Calculated properties

Si(100)-2×1 fully terminated by H–Si–Si–H dimers, reaction Si-H* + Ta(NMe2)5 → Si-NMe2* + TaH(NMe2)4 (ligand's swap with surface hydrogen), 1.18 nm² supercell / RPBE//r²SCAN+rVV10 (remark: not checked against measurements) / E_a (from the adsorbed state): 1.84 eV / relative energy of the TS (separated reactants = 0): 2.46 eV / reverse activation energy relative to the adsorbed products: 0.07 eV / overall E_a (max. rise from any state to a later state, incl. desorption): 2.46 eV
HfO₂ (Pca2₁), O self-interstitial (Oᵢ), total magnetic moment 0 μB for q = +2 and 1 μB for q = +1, metastable configuration at q = +1 / DD-r²SCAN (remark: a lower electronic state was found; one charge is never the lowest (negative U); such values missed their lab check) / E(q = +2, R_eq of q = +1) − E(q = +2, R_eq of q = +2): 2.46 eV / Huang–Rhys factor S for relaxation in charge state +2 from the geometry of charge state +1: 39 / effective phonon frequency ħΩ for charge state +2 in the +2/+1 configuration coordinate diagram: 61 meV / E(q = +1, R_eq of q = +2) − E(q = +1, R_eq of q = +1): 3.63 eV / Huang–Rhys factor S for relaxation in charge state +1 from the geometry of charge state +2: 100 / effective phonon frequency ħΩ for charge state +1 in the +2/+1 configuration coordinate diagram: 34 meV
HfZrO4 (Pc), La on Zr's site next to La on Zr's site, polar orthorhombic phase, Hf and Zr in alternate (001) planes, charge -1, spin 1/2, about C1 symmetry, nucleus: La with 8 O at 2.30 to 2.85 Å, part of the defect, 2.3 Å from the atom with the most spin / r²SCAN on HSE06 geometries (remark: this charge is never the stable one; the isotropic part lacks core polarization) / isotropic part of the ¹³⁹La hyperfine tensor: 118 MHz / lanthanum-139 axial hyperfine parameter b (with A∥ = a + 2b): 56.2 MHz
sapphire (Al₂O₃), defect pair of Mg substituting for Al and Mg substituting for Al (Mg_Al–Mg_Al), charge 0, spin 1, about Ci symmetry, nucleus: Mg with 6 O at 1.90 to 2.25 Å, part of the defect, 2.01 Å from the atom with the most spin, mean of 2 alike / HSE06 (remark: the isotropic part lacks core polarization) / isotropic hyperfine constant a(²⁵Mg): 2.36 MHz / anisotropic ²⁵Mg hyperfine coupling constant b (A∥ = a + 2b): 0.23 MHz
HCl-dosed clean amorphous InGaZnO₄, 1.7 HCl/nm², recoil ejection of Cl from the surface, Cl atom 0.61 Å below the topmost atom, with 1 Cl-Ga bond to the surface, 5.158 eV recoil along the outward surface normal, 1.16 nm² cell, 0 K, single trajectory / r²SCAN molecular dynamics (remark: a learned potential made the glass) / restoring force on the chlorine atom at t = 115.3 fs: 0.15 eV/Å
H2 adsorbed on Ir(111) precovered with 5.8 N per nm², 1.03 nm² cell / optB88-vdW//rev-vdW-DF2 (remark: the same calculation in rev-vdW-DF2 missed its lab check on clean surfaces; a stray imaginary mode, so a lower structure may lie near) / chemisorption or physisorption energy (negative if bound): -0.09 eV / shift in adsorption energy vs. the clean surface (positive if weaker): -0.03 eV
amorphous In-Zn oxide (In:Zn = 2:1), O atom (bonded to 3 In and 1 Zn; 3.69 Å from the defect) at interstitial H (charge +1; as a hydroxyl; nearest metals In at 2.6 Å, In at 2.6 Å, In at 2.9 Å, In at 3.4 Å and In at 3.5 Å) / r2SCAN (remark: not checked against measurements; a learned potential made the glass; without the cell's charged background, about 0.2 eV higher per unit of positive charge; with the core hole its sign may differ) / initial-state O 1s core-level shift (CLS) from the mean O binding energy in the defect-free film: 0.25 eV / defect-induced initial-state shift in the O 1s binding energy of the same atom: 0.22 eV
adsorbate-free Ta (110) facet, surface Ta atom (bonded to 10 Ta, and to N of the adsorbate; 0.1 Å above the adsorbate-free surface's top heavy atom) beside intact adsorbed pyridine, at a coverage of 0.81/nm² / RPBE ΔSCF on r²SCAN+rVV10 geometries (remark: its lab check passed, but had no case like this) / Ta 4f7/2 core-level binding energy relative to E_F (calibrated against one experimental peak): 22.27 eV / E_B(Ta 4f7/2) − E_B(substrate Ta 4f7/2): 0.70 eV